Computed values

When the H interstitial neighboring C replacing N in hexagonal BN (at the measured lattice, charge 0, atom: B with 2 N at 1.44 Å and 1 C at 1.52 Å, 1.5 Å from the defect) is calculated with r2SCAN ΔSCF (remark: such values missed their lab check, which had only other elements), the B 1s core-level shift relative to the perfect crystal is -0.76 eV, the B 1s initial-state CLS vs. defect-free bulk is -0.66 eV and the final-state contribution to the B 1s core-level shift relative to the perfect crystal is -0.10 eV.

When a B atom (bonded to 3 Cl, and to N of the surface) of intact adsorbed BCl3 on bare β-Si3N4 (10-10) surface (surface coverage 0.76 nm⁻²) is calculated with r2SCAN ΔSCF on r2SCAN+rVV10 geometries (remark: not checked against measurements; at best metastable, as a reacted form is lower; a bond of the surface opens; less sure, as electrons probably drifted into a level that the hole pulls down), the shift in B 1s core ionisation energy relative to boron attached to 3 Cl in BCl3 gas is 0.22 eV and the B 1s core-level shift minus its initial-state part, relative to B bonded to 3 Cl in gas-phase BCl3 is -1.51 eV.